DFT results

Crystal & Space group & System & Theory & Remark & Result \\
\hline
Cu vacancy on the Al/Cu-terminated (20$\bar{1}$) surface of C2/m CuAl & - & β = 125° unit cell, top atoms displaced to the lowest-energy structure found in the original surface cell & DFT-PBEsol & not checked against measurements; this form of the face wouldn't be stable in equilibrium & effective formation energy at 300 °C relative to the stoichiometric bulk crystal -0.02 eV \\
the W vacancy on Si-terminated W5Si3-type W5Si3(110) & - & ideal cut & RPBE & not checked against measurements; its lowest form is Si vacancy plus Si on W's site; uses lower magnetic states in which it wasn't relaxed; another, rearranged cut of this plane is lower & effective formation energy at 300 °C relative to the stoichiometric bulk crystal 1.61 eV \\
ScSi & Cmcm, orthorhombic & Si$_\text{i}$ defect & RPBE & not checked against measurements & effective E$_f$ of the defect in stoichiometric material at 300 °C 3.04 eV \\
Pt$_2$Si & I4/mmm, tetragonal & V_Pt-V_Si divacancy & RPBE & the same calculation in r2SCAN missed its lab check on diffusion in compounds & effective E$_f$ of the defect in stoichiometric material at 300 °C 2.06 eV \\
SiZr & Cmcm, orthorhombic & complex of one Zr atom on an Si site and one Si vacancy & DFT-PBEsol & the same calculation in r2SCAN missed its lab check on diffusion in compounds & effective E$_f$ of the defect in stoichiometric material at 300 °C 5.83 eV \\
the Si vacancy on Si-terminated CsCl-type RuSi(111) & - & ideal cut, lowest-energy termination & RPBE & not checked against measurements; this ideal face wouldn't be stable in equilibrium & effective formation energy at 300 °C relative to the stoichiometric bulk crystal 1.42 eV \\
the Mo adatom on Si-terminated A15 Mo3Si(111) & - & ideal cut, lowest-energy termination & DFT-PBEsol & not checked against measurements; its lowest form is Mo on Si's site plus Si adatom; this ideal face wouldn't be stable in equilibrium & effective formation energy at 300 °C relative to the stoichiometric bulk crystal 0.54 eV \\
Si adatom on Ti$_5$Si$_3$(0001) (Mn$_5$Si$_3$ prototype, Si/Ti termination) & - & bulk-terminated, minimum-surface-energy termination & RPBE & not checked against measurements; uses lower magnetic states in which it wasn't relaxed & effective formation energy at 300 °C relative to the stoichiometric bulk crystal 1.21 eV \\
Ni$_2$Si & Pnma, orthorhombic & Si$_\text{i}$ defect & DFT-r2SCAN & not checked against measurements; its lowest form is Si on Ni's site plus Ni interstitial & effective E$_f$ of the defect in stoichiometric material at 300 °C 4.27 eV; binding energy of the complex (Si on Ni's site and Ni interstitial, positive means attraction) 1.53 eV \\
AlHf & Cmcm, orthorhombic & V_Hf-V_Al divacancy & DFT-PBEsol & the same calculation in r2SCAN missed its lab check on diffusion in compounds & effective E$_f$ of the defect in stoichiometric material at 300 °C 4.58 eV \\
Al$_3$Ni$_5$ & Cmmm, orthorhombic & Ni$_\text{i}$ defect, a < b setting & RPBE & not checked against measurements & effective E$_f$ of the defect in stoichiometric material at 300 °C 3.35 eV \\
Cu vacancy on Al-terminated θ-CuAl2(211) & - & bulk-terminated, minimum-surface-energy termination & DFT-r2SCAN & not checked against measurements; its lowest form is Al vacancy plus Al on Cu's site; this ideal face wouldn't be stable in equilibrium & effective formation energy at 300 °C relative to the stoichiometric bulk crystal 0.49 eV \\
Mo adatom on Al-terminated A15 Mo3Al(210) & - & bulk-terminated, minimum-surface-energy termination & DFT-PBEsol & not checked against measurements; this ideal face wouldn't be stable in equilibrium & effective formation energy at 300 °C relative to the stoichiometric bulk crystal 0.43 eV \\
Si adatom on YSi(001) (CrB prototype, Si/Y termination) & - & unreconstructed surface & DFT-PBEsol & not checked against measurements; this ideal face wouldn't be stable in equilibrium & effective formation energy at 300 °C relative to the stoichiometric bulk crystal -0.25 eV \\
Re2Al & I4/mmm & interstitial Re & RPBE & not checked against measurements & effective E$_f$ of the defect in stoichiometric material at 300 °C 7.65 eV \\
CoSi & P2$_1$3, cubic & V$_\text{Si}$ defect & DFT-PBEsol & the same calculation in r2SCAN missed its lab check on diffusion in compounds & effective E$_f$ of the defect in stoichiometric material at 300 °C 1.92 eV \\